DFT results

Q: What does r²SCAN give for K3NbO(AsO4)2 (Pnma)?
A: The As 4p orbital occupancy per atom is 1.2, the VBM-referenced center of mass of the occupied As 4p partial DOS is -4.23 eV, the O 2p orbital occupancy per atom is 5.0 and the VBM-referenced center of mass of the occupied O 2p partial DOS is -1.98 eV.

Q: What does r²SCAN give for FrAgF3 (I4/mcm)?
A: The Ag 4d orbital occupancy per atom is 9.3, the VBM-referenced center of mass of the occupied Ag 4d partial DOS is -2.91 eV, the F 2p orbital occupancy per atom is 5.7 and the VBM-referenced center of mass of the occupied F 2p partial DOS is -3.24 eV.

Q: What does r2SCAN+rVV10 give for CsTl3U2Te6 (C2/m)?
A: The U 5f orbital occupancy per atom is 2.9, the VBM-referenced center of mass of the occupied U 5f partial DOS is -0.64 eV, the Te 5s orbital occupancy per atom is 1.7, the VBM-referenced center of mass of the occupied Te 5s partial DOS is -10.51 eV, the Te 5p orbital occupancy per atom is 4.4 and the VBM-referenced center of mass of the occupied Te 5p partial DOS is -1.96 eV.

Q: What does r²SCAN give for AgBi2F8 (C2/m)?
A: The F 2p orbital occupancy per atom is 5.6 and the VBM-referenced center of mass of the occupied F 2p partial DOS is -2.68 eV.

Task: estimate the r²SCAN result for Sc5Pt2Ga5 (C2/m).
Answer: Ga 4p orbital occupancy per atom 2.5 and occupied Ga 4p band center relative to the Fermi level -2.63 eV

Q: What does r2SCAN+rVV10 give for C2H9B7Sb2 (Pna2_1)?
A: The Sb 5p orbital occupancy per atom is 2.7, the VBM-referenced center of mass of the occupied Sb 5p partial DOS is -2.58 eV, the H 1s orbital occupancy per atom is 0.9 and the VBM-referenced center of mass of the occupied H 1s partial DOS is -4.71 eV.

Q: What does r²SCAN give for Ba3Si6O9N4 (P3)?
A: The N 2p orbital occupancy per atom is 4.6 and the VBM-referenced center of mass of the occupied N 2p partial DOS is -3.43 eV.

Task: estimate the r2SCAN+U result for LiNi6O6F (I4/mmm).
Answer: Ni 3d orbital occupancy per atom 8.2, VBM-referenced center of mass of the occupied Ni 3d partial DOS -2.67 eV, O 2p orbital occupancy per atom 5.3, VBM-referenced center of mass of the occupied O 2p partial DOS -3.14 eV, F 2p orbital occupancy per atom 5.8 and VBM-referenced center of mass of the occupied F 2p partial DOS -5.47 eV

Task: estimate the r2SCAN+rVV10 result for C10H9NO (P2_1).
Answer: N 2p orbital occupancy per atom 3.5 and VBM-referenced center of mass of the occupied N 2p partial DOS -2.50 eV

Q: What does r²SCAN give for K3BiO4 (P-1)?
A: The K 3p orbital occupancy per atom is 6.0, the VBM-referenced center of mass of the occupied K 3p partial DOS is -11.89 eV, the Bi 6s orbital occupancy per atom is 1.0, the VBM-referenced center of mass of the occupied Bi 6s partial DOS is -8.01 eV, the Bi 6p orbital occupancy per atom is 1.2 and the VBM-referenced center of mass of the occupied Bi 6p partial DOS is -3.02 eV.

Task: estimate the r²SCAN result for LaSc2Fe9 (R-3m).
Answer: La 5d orbital occupancy per atom 2.8, occupied La 5d band center relative to the Fermi level -2.43 eV, La 4f orbital occupancy per atom 0.2, occupied La 4f band center relative to the Fermi level -1.50 eV, Sc 3d orbital occupancy per atom 1.9 and occupied Sc 3d band center relative to the Fermi level -1.47 eV

Q: What does r²SCAN give for filled skutterudite CePt4Ge12?
A: The Ce 5d orbital occupancy per atom is 2.0, the occupied Ce 5d band center relative to the Fermi level is -2.86 eV, the Ce 4f orbital occupancy per atom is 1.2, the occupied Ce 4f band center relative to the Fermi level is -0.45 eV, the Pt 5d orbital occupancy per atom is 8.9 and the occupied Pt 5d band center relative to the Fermi level is -3.88 eV.